Calculated properties

Compound	Symmetry	System	Functional	Remark	Result
AlB2-type HfB2	P6/mmm	(11-20) surface, 7.8 Å film	r²SCAN	-	density of electronic states g(E) within roughly 0.2 eV on either side of the Fermi level 0.399 states/eV per atom
La<sub>4</sub>SrSe<sub>5</sub>	I4/mmm, #139	(001)-oriented surface, 15.1 Å thick film	vdW-DF3-opt1	-	density of electronic states g(E) within roughly 0.2 eV on either side of the Fermi level 0.450 states/eV per atom
MoV<sub>2</sub>	-	slab cut parallel to the (110) plane, approx. thickness 11 Å, Nb instead of the outermost V	r²SCAN	-	density of electronic states g(E) within roughly 0.2 eV on either side of the Fermi level 0.788 states/eV per atom
ZrTe<sub>2</sub>	P6<sub>3</sub>mc, #186	-	HSE12s	-	density of electronic states g(E) within roughly 0.2 eV on either side of the Fermi level 0.173 states/eV per atom
MnW<sub>3</sub>V<sub>4</sub>	P4/mmm, #123	(110)-oriented surface, 8.5 Å thick film	HSE06	-	density of electronic states g(E) within roughly 0.2 eV on either side of the Fermi level 0.580 states/eV per atom
ZnNbSc<sub>2</sub>	P4/mmm, #123	(110)-oriented surface, 6.5 Å thick film	HSE06	-	density of electronic states g(E) within roughly 0.2 eV on either side of the Fermi level 0.707 states/eV per atom
SnIn<sub>2</sub>Au<sub>2</sub>Pd<sub>3</sub>	R3m, #160	(11-20)-oriented surface, 11.1 Å thick film	GAM	doubtful: the cells may differ in a second way, such as a distortion that only some of them made, so their differences needn't come from the stated change	density of electronic states g(E) within roughly 0.2 eV on either side of the Fermi level 0.365 states/eV per atom
ZnNiY<sub>2</sub>	-	slab cut parallel to the (110) plane, ca. 10 Å thick	HSE06	-	density of electronic states g(E) within roughly 0.2 eV on either side of the Fermi level 0.612 states/eV per atom
Ge2Si3C5	Imm2	sheet, 2 layers	r2SCAN+rVV10	-	density of electronic states g(E) within roughly 0.2 eV on either side of the Fermi level 0.133 states/eV per atom
Al<sub>5</sub>Fe	Pmma, #51	(001)-oriented surface, 20.8 Å thick film	OFR2	-	density of electronic states g(E) within roughly 0.2 eV on either side of the Fermi level 0.407 states/eV per atom
Ag<sub>4</sub>Au	R-3m, #166	(10-11)-oriented surface, 7.4 Å thick film	r²SCAN	-	density of electronic states g(E) within roughly 0.2 eV on either side of the Fermi level 0.259 states/eV per atom
Sc2Ag3Ga2	Cmmm	(100) surface, 10.3 Å film	HISS	-	density of electronic states g(E) within roughly 0.2 eV on either side of the Fermi level 0.443 states/eV per atom
Zn<sub>2</sub>WTi<sub>5</sub>	I4/mmm, #139	(100)-oriented surface, 6.8 Å thick film	HISS	-	density of electronic states g(E) within roughly 0.2 eV on either side of the Fermi level 0.708 states/eV per atom
SrMgLaIn	-	(110) film, about 14 Å thick, with Cd for the outermost In	PBEsol	-	density of electronic states g(E) within roughly 0.2 eV on either side of the Fermi level 1.022 states/eV per atom
GaAgSc	P6<sub>3</sub>/mmc, #194	(11-20)-oriented surface, 8.9 Å thick film	GAM	-	density of electronic states g(E) within roughly 0.2 eV on either side of the Fermi level 0.772 states/eV per atom
PbZr<sub>2</sub>C MAX phase	-	(11-20)-oriented surface, 6.7 Å thick film	HSEsol	-	density of electronic states g(E) within roughly 0.2 eV on either side of the Fermi level 0.464 states/eV per atom
NiAgCu5	I4mm	(100) surface, 6.6 Å film	LDA	-	density of electronic states g(E) within roughly 0.2 eV on either side of the Fermi level 0.528 states/eV per atom
TaZr<sub>2</sub>C<sub>2</sub>N	P3m1, #156	(11-20)-oriented surface, 8.1 Å thick film	HSE06	-	density of electronic states g(E) within roughly 0.2 eV on either side of the Fermi level 0.285 states/eV per atom
NiPtCo<sub>2</sub>Fe<sub>2</sub>	P-3m1, #164	-	WC	-	density of electronic states g(E) within roughly 0.2 eV on either side of the Fermi level 0.577 states/eV per atom; spin polarization P close to the Fermi level -41.86 %; largest local magnetic moment (spin contribution) 2.659 Bohr magnetons
Pd	Fm-3m	-	r²SCAN	-	density of electronic states g(E) within roughly 0.2 eV on either side of the Fermi level 2.162 states/eV per atom; average band velocity magnitude at E<sub>F</sub> 2.928 10⁵ m/s
AlNi<sub>3</sub>	Pmmn, #59	(100)-oriented surface, 8.1 Å thick film	r²SCAN	-	density of electronic states g(E) within roughly 0.2 eV on either side of the Fermi level 1.331 states/eV per atom
CuAgTeO	P4/nmm, #129	(100)-oriented surface, 3.8 Å thick film	r²SCAN	doubtful	density of electronic states g(E) within roughly 0.2 eV on either side of the Fermi level 0.316 states/eV per atom
InPt<sub>3</sub>	P6<sub>3</sub>/mmc, #194	(0001)-oriented surface, 11.5 Å thick film	r²SCAN	-	density of electronic states g(E) within roughly 0.2 eV on either side of the Fermi level 0.847 states/eV per atom
NbW2Mo	Fm-3m	-	SOGGA	-	density of electronic states g(E) within roughly 0.2 eV on either side of the Fermi level 0.390 states/eV per atom; average band velocity magnitude at E<sub>F</sub> 7.796 10⁵ m/s
La2AlSi	P21/m	(010) surface, 12.2 Å film	PBEsol	-	density of electronic states g(E) within roughly 0.2 eV on either side of the Fermi level 0.727 states/eV per atom
Ti2Mo3Si4	P21/c	(100) surface, 12.3 Å film	mBEEF	-	density of electronic states g(E) within roughly 0.2 eV on either side of the Fermi level 0.671 states/eV per atom
InAuSc	P-6m2, #187	-	PBEsol	-	density of electronic states g(E) within roughly 0.2 eV on either side of the Fermi level 0.743 states/eV per atom; average band velocity magnitude at E<sub>F</sub> 4.453 10⁵ m/s; VRH shear modulus G 40.15 GPa; polycrystalline Young's modulus (Hill) 106.1 GPa; elastic stiffness coefficient c<sub>11</sub> 187.4 GPa; elastic stiffness coefficient c<sub>12</sub> 109.9 GPa
In<sub>2</sub>Au<sub>2</sub>Ca	I4/mmm, #139	(100)-oriented surface, 8.6 Å thick film	WC	-	density of electronic states g(E) within roughly 0.2 eV on either side of the Fermi level 0.607 states/eV per atom
CoZr<sub>2</sub>Ge<sub>2</sub>	C2/m, #12	-	r2SCAN+rVV10	-	density of electronic states g(E) within roughly 0.2 eV on either side of the Fermi level 0.607 states/eV per atom
LaBa<sub>3</sub>O<sub>4</sub>	I4/mmm, #139	(100)-oriented surface, 5.4 Å thick film	r2SCAN+D4	-	density of electronic states g(E) within roughly 0.2 eV on either side of the Fermi level 0.404 states/eV per atom
PtCaSiGe<sub>2</sub>	I4mm, #107	(100)-oriented surface, 13.1 Å thick film	HSE06	-	density of electronic states g(E) within roughly 0.2 eV on either side of the Fermi level 0.289 states/eV per atom
Ti2WGe2	P4/mbm	-	r²SCAN	-	density of electronic states g(E) within roughly 0.2 eV on either side of the Fermi level 0.350 states/eV per atom